{"compound": "TiTaNb5N7", "space_group": "I4mm", "system": "+2.4% shear strain between [001] and [100]", "method": "GGA-PBE", "average nearest-neighbor distance ⟨dNN⟩ [Å]": 2.167, "minimum first-shell distance around Ti [Å]": 2.067, "distance from titanium to the furthest atom in its first coordination sphere [Å]": 2.186}
{"compound": "Cl3 Cs1 Cu2", "space_group": "No. 63", "system": "+1.5% biaxial strain in the (001) plane", "method": "GGA-PBE", "remark": "doubtful", "directionally averaged hole effective mass (harmonic mean) [m0]": 3.929}